When the (103) surface of KAlSb4 (Pnma) is calculated with r²SCAN+rVV10 (remark: perhaps lowered by a distortion), the specific surface energy is 0.56 J m⁻².
When MgTe (F-43m) is calculated with DFT-r2SCAN, the lattice thermal conductivity along the a axis at 300 K from the Boltzmann transport equation with r2SCAN is 18.13 W m-1 K-1, the phonon thermal conductivity along b at 300 K from r²SCAN Boltzmann transport calculations is 18.13 W m-1 K-1, the κL along c at 300 K (r2SCAN-BTE) is 18.13 W m-1 K-1, the phonon MFP at 50% of cumulative κL at 300 K from the Boltzmann transport equation with r2SCAN is 122.1 nm, the lattice contribution to the thermal conductivity at 300 K (directional average, single isotope per element, r2SCAN + BTE) is 19.22 W m-1 K-1 and the four-phonon contribution to the total scattering rate of heat-carrying phonons at 300 K (BTE, r2SCAN) is 18.9 %.
We ran Boltzmann equation in r²SCAN, with Cd's mass set to 200.6 on CuCd2AlS4 (I-4, #82) (temperature: 300, mass of: Cd, mass: 200.6) and found that its orientation-averaged phonon thermal conductivity at 300 K from the Boltzmann transport equation using r²SCAN and a modified mass for one element is 4.56 W m-1 K-1, its maximum directional κL at 300 K from the r2SCAN phonon Boltzmann transport equation with one element's mass modified is 4.92 W m-1 K-1, its κ_lat along the lowest-conductivity axis (T = 300 K, BTE, r²SCAN, mass of one atomic species changed) is 3.86 W m-1 K-1, its ratio of κph along the most conductive direction to that along the least conductive at 300 K with one element assigned a different mass (Boltzmann transport, r²SCAN meta-GGA) is 1.27, its κ_lat (avg., isotopically pure, 300 K, r2SCAN-BTE, mass of one element modified) is 4.68 W m-1 K-1 and its mean phonon Γ/ω at 300 K (r2SCAN BTE, atomic mass of one species altered) is 3.01 %.
When Li2PdIn (F-43m, #216) is calculated with DFT-r2SCAN, the cell volume per atom is 16.1 Å^3/atom.
We ran r²SCAN+rVV10 on Al2(CN2)3 (R-3c, #167) and found that its ΔEf is -0.57 eV per atom.
When Ba3Sn2P4 (P2_1/c, #14) is calculated with AMSET without the carriers' screening of phonons (r²SCAN's bands fitted to HSE06's, with spin-orbit coupling), the hole mobility at 600 K (AMSET) is 2 cm2/V·s, the maximum p-type power factor at 600 K from AMSET is 2.7 μW/(cm K²), the AMSET thermopower at 600 K for 10¹⁹ cm⁻³ hole doping is 480 uV/K, the peak p-type ZT at 600 K with an assumed lattice thermal conductivity is 0.15, the AMSET-calculated p-type mobility at 600 K along the axis with the second-highest mobility is 1 cm2/V·s and the 1/τ_POP (holes, pure crystal, 600 K) is 326.2 per ps.
We ran Boltzmann equation in the hybrid HSE06 on Al2SbP (I-42d) and found that its proportion of lattice thermal conductivity due to interband phonon tunnelling at 300 K (Boltzmann transport, HSE06) is 0.51 %, its highest-to-lowest directional ratio of lattice thermal conductivity κl at 300 K obtained by solving the BTE with HSE06 is 1.08, its min. principal κL (300 K, BTE, HSE06) is 30.35 W m-1 K-1, its mean relative phonon linewidth at 300 K (BTE, HSE06) is 0.41 % and its average lattice thermal conductivity at 300 K (HSE06) is 31.96 W m-1 K-1.
When Sr6Y2Al4O15 (C2, #5) is calculated with r²SCAN+rVV10, the cell volume per atom is 14.2 Å^3/atom.
When tsumoite (bismuth monotelluride) (start: r²SCAN) is calculated with G0W0 from r²SCAN, the hot-electron lifetime at 2 eV (G0W0) is 19.4 fs, the electron IMFP at 2 eV (G0W0) is 11.9 nm, the G0W0 quasiparticle lifetime of holes 2 eV below the Fermi level is 24.7 fs, the hole λ_inel (2 eV, G₀W₀) is 15.4 nm and the electron IMFP at 5 eV (G0W0) is 2.0 nm.
We ran DFT-r2SCAN on a (1 0 -2)-oriented surface of MnFe4Ga (P-1, #2) and found that its specific surface energy is 2.05 J m⁻².
We ran r²SCAN+rVV10 on AgZn2AlSe4 (I-4, #82) (temperature: 300) and found that its r2SCAN Boltzmann-transport lattice thermal conductivity κl along the best-conducting direction at 300 K is 2.80 W m-1 K-1, its lattice contribution to the thermal conductivity at 300 K (directional average, single isotope per element, r2SCAN + BTE) is 2.72 W m-1 K-1, its four-phonon contribution to the total scattering rate of heat-carrying phonons at 300 K (BTE, r2SCAN) is 22.4 %, its phonon MFP at 50% of cumulative κL at 300 K from the Boltzmann transport equation with r2SCAN is 72.3 nm, its lattice thermal conductivity along the a axis at 300 K from the Boltzmann transport equation with r2SCAN is 2.80 W m-1 K-1 and its phonon thermal conductivity along b at 300 K from r²SCAN Boltzmann transport calculations is 2.80 W m-1 K-1.
When Li2CdGe (Fm-3m, #225) is calculated with DFT-r2SCAN, the cell volume per atom is 16.3 Å^3/atom.